First-principles data

DFT-PBEsol gives GeSi2O6 (C222) a mean electron effective mass of 0.54 m_e.

revPBE gives MgZnSi2O6 (R3) a mean electron effective mass of 0.36 m_e.

DFT-r2SCAN predicts that GeCSi2O8 (C2) has a mean electron effective mass of 0.60 m_e.

vdW-DF-C09 gives BaLaBiCl8 (C2) (uniaxial strain ε = +2% along [010]) (remark: doubtful) a mean electron effective mass of 1.14 m_e.

DFT-PBEsol predicts that InGaAlAs3 (Pmm2) (uniaxial [001] strain of +1.5%, laterally clamped) has a mean electron effective mass of 0.03 m_e.

PBE+SOC gives B1 baria a mean electron effective mass of 0.51 m_e. As measured, BaO (phase not stated) has an electron mass of 0.59 m_e (600 K, Hall mobility).

PBE+D3 gives InAlN2 (Cm) (+2.4% uniaxial strain along [010]) a mean electron effective mass of 0.18 m_e.

DFT (LDA) gives TiSi3O8 (Immm) a mean electron effective mass of 1.45 m_e.

DFT-PBE gives a nanosheet of Ga3TeSeS (isotropic in-plane strain of +3%) a mean electron effective mass of 0.17 m_e.

PBE+U gives Hf2TiVO8 (Cm) (uniaxial strain ε = -2.25% along [001]) (remark: doubtful) a mean electron effective mass of 4.31 m_e.

DFT (LDA) gives CuSbCl4 (C2/m) a mean electron effective mass of 0.63 m_e.

AM05 gives fluorite-type SnO2 (Fm-3m) (on the lattice of ZrO2) (remark: doubtful: the gap is so narrow that the bands may be inverted) a mean electron effective mass of 0.12 m_e. Measurements on unstrained SnO2 (P42/mnm) find an electron mass of 0.3 m_e (density-of-states).

DFT-PBE gives Cd3ZnSe4 (P3m1) (+1.5% shear strain between [11-20] and [1-100]) a mean electron effective mass of 0.06 m_e.

DFT-PBE gives Ge2ZrTiO8 (P2) (-1.5% biaxial strain in the (001) plane) a mean electron effective mass of 1.47 m_e.

GFN1-xTB (tight binding) predicts that GeSi2N4 (Pm) (remark: doubtful) has a mean electron effective mass of 1.32 m_e.

DFT-PBEsol gives MgZn4S4Se (R3m) (uniaxial strain ε = +1.5% along [1-100]) a mean electron effective mass of 0.16 m_e.

DFT-PBE gives SrPbHfTiO6 (I-4) (ε_biax = +1% in the (100) plane) a mean electron effective mass of 0.87 m_e.

DFT-PBEsol gives Na4H3F (Pm-3m) (uniaxial strain ε = -0.5% along [110]) a mean electron effective mass of 0.46 m_e.

DFT-r2SCAN gives MgZn2O3 (Cm) a mean electron effective mass of 0.26 m_e.

revPBE predicts that cubic caesium lead bromide (Pm-3m) (uniaxial strain ε = +2.4% along [110]) has a mean electron effective mass of 0.24 m_e.

DFT (LDA) predicts that AlB4N3As2 (Cm) (remark: doubtful) has a mean electron effective mass of 0.55 m_e.

DFT-PBE predicts that baddeleyite-type hafnium(IV) oxide (5 GPa) has a mean electron effective mass of 1.26 m_e.

DFT-PBEsol gives Al2AsSb (F-43m) ((001) plane strained biaxially by -1.5%, remaining dimensions unchanged) a mean electron effective mass of 0.11 m_e.

LAK gives Cs2CdPbBr6 (Fm-3m) (ε_biax = +1% in the (001) plane) a mean electron effective mass of 0.29 m_e.